Calculated properties

Formula & System & Functional & Result \\
\hline
gaseous In(SiH3)3⁻ & doublet, anion of: tris(silyl)indium & ωB97X-D3(BJ) & In-Si distance (center to ligand) 2.561 Å; Si-In-Si angle 112 degrees \\
gaseous In(SiH3)3 & name: tris(silyl)indium & ωB97X-D3(BJ) & In-Si distance (center to ligand) 2.548 Å; Si-In-Si angle 120 degrees \\
gas-phase formation of In(SiH$_3$)Cl$_2$ and SiH$_3$Cl from InCl$_3$ and Si$_2$H$_6$ by silylation & - & ωB97X-D3(BJ) & In-Si distance (new bond in the first product) 2.52 Å; In-Si Mayer bond order (new bond in the first product) 0.94; Hirshfeld charge on the In in the first product 0.52 e; Si-Cl distance (new bond in the second product) 2.05 Å; Si-Cl Mayer bond order (new bond in the second product) 1.13; Hirshfeld charge on the Si in the second product 0.34 e \\
gaseous In(SiCl3)Cl2⁺ & doublet, cation of: dichloro(trichlorosilyl)indium & ωB97X-D3(BJ) & In-Si distance 2.782 Å; In-Cl distance (center to ligand) 2.244 Å; Cl-In-Cl angle 147 degrees; Cl-In-Si angle 106 degrees \\